First-principles data

the study of doping limits (r2SCAN, against HSE06's band edges) predicts that calcium monoselenide (space group P63/mmc) has a p-type pinning level E_pin − E_VBM of -0.45 eV, an upper limit of the Fermi level under n-type doping, measured down from the CBM of -0.96 eV and a higher of the two doping limits, each measured into the gap from its band edge of -0.45 eV.
the study of doping limits (r2SCAN, against HSE06's band edges) gives BaIn4O7 (space group Cmcm) a p-type pinning level E_pin − E_VBM of 1.28 eV and an upper limit of the Fermi level under n-type doping, measured down from the CBM of -1.25 eV.
the study of doping limits (r2SCAN, against HSE06's band edges) predicts that CsCuAl2Se4 (space group Ima2) has a p-type pinning level E_pin − E_VBM of 0.18 eV and an upper limit of the Fermi level under n-type doping, measured down from the CBM of 1.69 eV.
the study of doping limits (r2SCAN+rVV10, against HSE06's band edges) predicts that ScSiTeSe2 (space group P-1) has a p-type pinning level E_pin − E_VBM of 0.21 eV and an upper limit of the Fermi level under n-type doping, measured down from the CBM of -0.24 eV.
the study of doping limits (r2SCAN, against HSE06's band edges) predicts that Ba2CuScO4 (space group P4/mmm) has a p-type pinning level E_pin − E_VBM of 0.52 eV and an upper limit of the Fermi level under n-type doping, measured down from the CBM of 0.74 eV.
the study of doping limits (r2SCAN, against HSE06's band edges) predicts that chalcopyrite ZnSiAs2 (space group I-42d) has a p-type pinning level E_pin − E_VBM of -0.37 eV and an upper limit of the Fermi level under n-type doping, measured down from the CBM of 0.43 eV.
the study of doping limits (r2SCAN+rVV10, against HSE06's band edges) predicts that InGa5S6 (space group Cm) has a p-type pinning level E_pin − E_VBM of -0.22 eV, an upper limit of the Fermi level under n-type doping, measured down from the CBM of 0.14 eV and a higher of the two doping limits, each measured into the gap from its band edge of 0.14 eV.
the study of doping limits (r2SCAN, against HSE06's band edges) predicts that pyrochlore cadmium pyrotantalate has a p-type pinning level E_pin − E_VBM of 1.61 eV and an upper limit of the Fermi level under n-type doping, measured down from the CBM of -0.31 eV.
the study of doping limits (r2SCAN, against HSE06's band edges) gives Cs2Sn2O3 (space group I213) a p-type pinning level E_pin − E_VBM of -0.63 eV and an upper limit of the Fermi level under n-type doping, measured down from the CBM of 0.06 eV.
the study of doping limits (r2SCAN, against HSE06's band edges) gives Cs2GaAlSe4 (space group C2) a p-type pinning level E_pin − E_VBM of -0.29 eV.
the study of doping limits (r2SCAN+rVV10, against HSE06's band edges) gives Hg36O35(O3) (space group C2) a p-type pinning level E_pin − E_VBM of 1.43 eV, an upper limit of the Fermi level under n-type doping, measured down from the CBM of 0.91 eV and a doping limit (lesser of n-type and p-type) of 0.91 eV.
the study of doping limits (r2SCAN, against HSE06's band edges) gives La15AgO24 (space group I4/m) a p-type pinning level E_pin − E_VBM of 0.84 eV, an upper limit of the Fermi level under n-type doping, measured down from the CBM of 0.24 eV and a doping limit (lesser of n-type and p-type) of 0.24 eV.
the study of doping limits (r2SCAN, against HSE06's band edges) gives Ba2Y2O5 (space group C2/m) a p-type pinning level E_pin − E_VBM of 0.85 eV.
the study of doping limits (r2SCAN, against HSE06's band edges) predicts that TlGa3Mo3O11 (space group P63mc) has a p-type pinning level E_pin − E_VBM of 0.83 eV and an upper limit of the Fermi level under n-type doping, measured down from the CBM of -0.22 eV.
the study of doping limits (r2SCAN, against HSE06's band edges) gives HfTi3Si4O16 (space group P-4m2) a p-type pinning level E_pin − E_VBM of 1.97 eV and an upper limit of the Fermi level under n-type doping, measured down from the CBM of -0.59 eV.
the study of doping limits (r2SCAN+rVV10, against HSE06's band edges) gives ZrRuTe (space group F-43m) a p-type pinning level E_pin − E_VBM of 0.02 eV and an upper limit of the Fermi level under n-type doping, measured down from the CBM of 0.22 eV.